Calculated properties

* hydroxylated α-cristobalite SiO₂(101) (single silanols, 4.9 OH/nm²), band of the antisymmetric deformation of CH3 bonded to N (12 modes per cell) at the reacting site after the step O-H* + Mo(NMe2)4 → O-Mo(NMe2)3* + HNMe2, cell covering 1.6 square nanometres: rev-vdW-DF2 (remark: not checked against measurements; the product may have lower forms) IR intensity per cell with the field normal to the surface 22 km/mol